Computed values

Calculations on V2WBr12 [C2/m, #12] with r2SCAN+U+rVV10 yield an electrons per atom (filled shells, V 3d) of 3.5, a band centre from the valence band top (filled shells, V 3d) of -1.89 eV, an electrons per atom (filled shells, W 5d) of 4.3, an electrons per atom (filled shells, Br 4p) of 5.3 and a band centre from the valence band top (filled shells, Br 4p) of -2.28 eV.
Calculations on the 151Eu Mössbauer spectrum of EuSb2O4Cl [P4/mmm, #123] with r2SCAN meta-GGA yield an isomer shift against EuF3 (Eu) of 1.7 mm/s.
With r2SCAN meta-GGA, we obtain for Er5Ga3 [P63/mcm, #193] a mean Bader charge (Er) of 1.29 e and a mean Bader charge (Ga) of -2.15 e.
With r2SCAN meta-GGA, we obtain for CrAu14Ge [Amm2, #38] an electrons per atom (filled shells, Cr 3d) of 5.0, a band centre from the Fermi level (filled shells, Cr 3d) of -1.66 eV, an electrons per atom (filled shells, Au 5d) of 9.7, a band centre from the Fermi level (filled shells, Au 5d) of -4.38 eV, an electrons per atom (filled shells, Ge 4s) of 1.7 and a band centre from the Fermi level (filled shells, Ge 4s) of -8.32 eV.
Calculations on FeNiP [P4/nmm] with r2SCAN meta-GGA yield a volume of 11.4 Å³ per atom.
Calculations on Ba7Ta2Nb4O21 [R-3m] with r2SCAN meta-GGA yield a mean Bader charge (Ba) of 1.59 e, a mean Bader charge (Ta) of 2.92 e, a mean Bader charge (Nb) of 2.64 e and a mean Bader charge (O) of -1.31 e.
With r2SCAN meta-GGA, we obtain for BaPd6Si4 [P-6m2, #187] a volume of 16.2 Å³ per atom.
With r2SCAN+rVV10 shifted to the HSE06 gap, we obtain for KLaSe2 [P63/mmc, #194] a refractive index at long wavelengths of 2.24, an electronic permittivity of 5.04, a refractive index at 589 nm of 2.39, a birefringence at long wavelengths of 0.117, a birefringence at 589 nm of 0.151 and a Abbe number of 11.